Calculated properties

O diffusion along the Σ19 (116)[1-10] symmetric tilt grain boundary in bcc Mo
functional: r2SCAN
remark: this method missed its lab check
substitutional oxygen energy relative to the most stable oxygen state there: 1.00 eV
interstitial O energy relative to the most stable O site there: 0.00 eV

O diffusion along the coincidence interface of Ir(111) with Si-terminated 3C-SiC(111), matched at 4:3 surface cells, rotated by 30°, SiC strained by 1.9% and 1.9%
functional: PBEsol
remark: the same calculation in r2SCAN missed its lab check; an idealized interface
substitutional oxygen energy relative to the most stable oxygen state there: 0.29 eV
interstitial O energy relative to the most stable O site there: 0.00 eV

O diffusion along the coincidence interface of Mo(110) with Si-terminated 3C-SiC(111), matched at 6:5 surface cells, rotated by 19.5°, SiC strained by 2.3% and 0.2%
functional: PBEsol
remark: the same calculation in r2SCAN missed its lab check; an idealized interface
substitutional oxygen energy relative to the most stable oxygen state there: 0.36 eV
interstitial O energy relative to the most stable O site there: 0.00 eV